compound	symmetry	method	remark	magnetic moment [μB/atom]
SrPb2NdAlTi3O12	C2/c	r2SCAN	4f moments left out	0.00
Ruddlesden-Popper barium orthoplumbate	-	r2SCAN+rVV10	-	0.00
GdSc22CrTe12Se24	Pm	r2SCAN+rVV10	the magnetic order is undecided	0.07
molybdenum monocarbide	I41md	r2SCAN	-	0.00
BaGaAsO	Cmcm	r2SCAN+rVV10	-	0.00
NdNiSi2	Cmcm	r2SCAN	4f moments left out	0.00
Ca2CuAlO3S	P4/nmm	r2SCAN	-	0.00
Mg30CdFeO32	P4/mmm	r2SCAN+U	-	0.06
hafnium(IV) nitride	Pbam	r2SCAN	-	0.00
BiVO2F6	Amm2	r2SCAN+rVV10	-	0.00
Sn3SbI5Cl4	P-1	HSE06+D3	-	0.00
Na15Al17Se32	P1	r2SCAN	-	0.00
Bi3SbTe6	R-3m	r2SCAN+D4	-	0.00
LiSiSe2	P-1	r2SCANh	-	0.00
Mg2HfTe4	Cmmm	r2SCAN+rVV10	-	0.00
Li4Zn27TeO32	P-4	r2SCAN	-	0.00
BaAl2HfO6	C2/c	r2SCAN	-	0.00
LiAlP4	P41	r2SCAN	-	0.00
HfBi2	Pnnm	r2SCAN+rVV10	-	0.00
La6Ti4TcSb6SiO36	P3	r2SCAN	the magnetic order is undecided	0.06
Ni5V2O8	Immm	r2SCAN+U	-	0.40
Rb2LiFeF6	Fm-3m	r2SCAN+U	-	0.00
PdPtIn2	P4/mmm	r2SCAN	-	0.00
NiAl2Te4	R-3m	r2SCAN+rVV10	-	0.00